First-principles data

Within DFT (PBEsol), the band of the antisymmetric deformation of CH3 bonded to Si (6 modes per cell) at the reacting site after the step O-H* + HfCl4 → O-HfCl3* + HCl on trimethylsilylated α-cristobalite SiO<sub>2</sub>(101) (2.4 OSiMe3/nm², 2.4 OH/nm²) (slab model with a cell area of 1.6 nm²) (remark: not checked against measurements; one of several forms of this termination; the product may have lower forms; rough, from few k-points) is found to have an in-plane IR intensity per cell (x + y) of 61 km/mol.